Computed values

formula & symmetry & functional & remark & mixing energy relative to Rb$_3$KS$_2$ and Cs$_3$KS$_2$ in the P$\bar{4}$m2 structure [meV per atom] \\
\hline
tetragonal CsRb$_2$KS$_2$ & No. 115 & rSCAN & doubtful: it includes the strain energy of another functional's geometry & 2.527 \\
tetragonal Cs$_2$RbKS$_2$ & No. 115 & DFT (LDA) & doubtful: it includes the strain energy of another functional's geometry & 10.66 \\